DFT-r2SCAN gives K substituting for Ba in BaYB12 (space group Fm-3m) (1 in 4) a density of electronic states g(E) within roughly 0.4 eV on either side of the Fermi level of 0.062 states/eV per atom. vdW-DF2 predicts that Ni4 O8 Sr1 (space group R-3m) has a density of electronic states g(E) within roughly 0.4 eV on either side of the Fermi level of 0.599 states/eV per atom, a spin polarisation in the vicinity of the Fermi level of 42.39 % and a largest local magnetic moment (spin contribution) of 0.997 Bohr magnetons. DFT-PBEsol predicts that Nb substituting for Ni in γ′-Ni3Al (space group Pm-3m) (1 in 24) has a density of electronic states g(E) within roughly 0.4 eV on either side of the Fermi level of 0.872 states/eV per atom, a total spin moment m_s of the cell of 0.000 Bohr magnetons and a largest local magnetic moment (spin contribution) of 0.000 Bohr magnetons. DFT-HSE06 gives a neutral interstitial oxygen atom in Fe1 Hf4 Pt1 (space group P4/mcc) (24-atom cell) a density of electronic states g(E) within roughly 0.4 eV on either side of the Fermi level of 0.637 states/eV per atom. DFT-r2SCAN gives a neutral chromium vacancy defect (site 1 of 2) in Cr2 Ge1 Mn1 Se6 (space group R3) (30-atom cell) a density of electronic states g(E) within roughly 0.4 eV on either side of the Fermi level of 0.351 states/eV per atom, a spin polarisation in the vicinity of the Fermi level of 34.81 %, a total spin moment m_s of the cell of 24.64 Bohr magnetons and a largest local magnetic moment (spin contribution) of 4.061 Bohr magnetons. rMS-RPBEl gives H16 Mg7 Ti1 (space group Fm-3m) a density of electronic states g(E) within roughly 0.4 eV on either side of the Fermi level of 0.046 states/eV per atom and a largest local magnetic moment (spin contribution) of 1.186 Bohr magnetons. DFT-HSE06 gives F substituting for O (next to 2 Ru) in Ca2Ru2O7 (space group I41/amd) (1 in 28) (remark: doubtful: the cell isn't fully relaxed) a density of electronic states g(E) within roughly 0.4 eV on either side of the Fermi level of 0.277 states/eV per atom. DFT-PBEsol gives Co3 Ti7 (space group P63mc) a density of electronic states g(E) within roughly 0.4 eV on either side of the Fermi level of 1.239 states/eV per atom. DFT-r2SCAN gives Ag1 Ba1 Cu1 O4 Sr1 (space group Pmmm) a density of electronic states g(E) within roughly 0.4 eV on either side of the Fermi level of 0.170 states/eV per atom. DFT-r2SCAN predicts that B1 Pt2 Yb1 (space group P6222) (remark: doubtful) has a density of electronic states g(E) within roughly 0.4 eV on either side of the Fermi level of 3.777 states/eV per atom. rVV10 gives selenium on the bromine site (next to 3 Mn) in Br4 Fe1 Mn1 (space group R-3m) (1 in 16) a density of electronic states g(E) within roughly 0.4 eV on either side of the Fermi level of 0.586 states/eV per atom, a spin polarisation in the vicinity of the Fermi level of -45.70 %, a total spin moment m_s of the cell of 35.05 Bohr magnetons and a largest local magnetic moment (spin contribution) of 4.494 Bohr magnetons. DFT-r2SCAN predicts that nickel on the copper site in Al1 Cu4 Hf1 (space group F-43m) (1 in 16) has a density of electronic states g(E) within roughly 0.4 eV on either side of the Fermi level of 0.368 states/eV per atom. r²SCAN+SOC predicts that a neutral gallium vacancy defect in Ag1 Ga2 Rh2 (space group P4/mbm) (30-atom cell) has a density of electronic states g(E) within roughly 0.4 eV on either side of the Fermi level of 0.421 states/eV per atom. DFT-r2SCAN gives Au substituting for Co (site 3 of 5) in Ru3Rh2Co5 (space group P3m1) (20% Au) (remark: doubtful: two programs disagree under PBEsol) a density of electronic states g(E) within roughly 0.4 eV on either side of the Fermi level of 1.069 states/eV per atom and a total spin moment m_s of the cell of 8.007 Bohr magnetons. DFT-PBEsol predicts that platinum on the rhodium site (4-fold site) in Cu1 Ga4 La2 Rh3 (space group P-4m2) (16.7% Pt) has a density of electronic states g(E) within roughly 0.4 eV on either side of the Fermi level of 0.691 states/eV per atom. HSE03 gives bromine on the arsenic site in rock-salt indium arsenide (space group Fm-3m) (1 in 16) (remark: doubtful) a density of electronic states g(E) within roughly 0.4 eV on either side of the Fermi level of 0.440 states/eV per atom. HSEsol predicts that cadmium on the indium site in In1 Pd1 Pt1 Sc1 (space group F-43m) (1 in 8) has a density of electronic states g(E) within roughly 0.4 eV on either side of the Fermi level of 0.378 states/eV per atom. DFT-HSE06 predicts that tungsten on the titanium site in titanium monosulfide (TiS) (space group P-6m2) (1 in 18) has a density of electronic states g(E) within roughly 0.4 eV on either side of the Fermi level of 0.220 states/eV per atom. r²SCAN+SOC gives a neutral Ag-on-Mg antisite (next to 4 Ag, 8 Ca and 2 Mg) in Ca3Mg2Ag (space group C2/m) (36-atom cell) a density of electronic states g(E) within roughly 0.4 eV on either side of the Fermi level of 0.732 states/eV per atom. DFT-HSE06 predicts that C substituting for P in Ca2Cu4Si3P (space group P4mm) (1 in 4) has a density of electronic states g(E) within roughly 0.4 eV on either side of the Fermi level of 0.207 states/eV per atom. DFT-r2SCAN gives Sr3Ag9In2 (space group C2/m) a density of electronic states g(E) within roughly 0.4 eV on either side of the Fermi level of 0.406 states/eV per atom. rVV10 gives ruthenium on the platinum site in Pt1 Te1 (space group R-3m) (1 in 14) a density of electronic states g(E) within roughly 0.4 eV on either side of the Fermi level of 0.561 states/eV per atom. DFT-PBEsol gives scandium on the hafnium site (site 2 of 3) in Al2 C2 Hf3 Ta1 (space group P3m1) (1 in 12) a density of electronic states g(E) within roughly 0.4 eV on either side of the Fermi level of 0.356 states/eV per atom. DFT-PBEsol predicts that carbon on the nitrogen site in Ba2 N1 Ru1 Zn1 (space group P4/mmm) (1 in 6) has a density of electronic states g(E) within roughly 0.4 eV on either side of the Fermi level of 0.536 states/eV per atom.